Computed values

* NbMo (space group Cmmm), (100) surface, 9.7 Å film: GGA-PBE electronic DOS in a window of about ±0.2 eV centered on the Fermi energy 1.317 states/eV per atom
* monoclinic Bi$_{4}$AuSn$_{4}$Cu(100) (space group C2), film thickness 13.2 Å: r²SCAN electronic DOS in a window of about ±0.2 eV centered on the Fermi energy 0.420 states/eV per atom
* tetragonal GePb$_{2}$(100) (space group I-4m2), film thickness 7.0 Å: PW91 electronic DOS in a window of about ±0.2 eV centered on the Fermi energy 0.258 states/eV per atom
* tetragonal cobalt distannide(101) (space group I4/mcm), film thickness 6.1 Å: r2SCAN+rVV10 electronic DOS in a window of about ±0.2 eV centered on the Fermi energy 0.625 states/eV per atom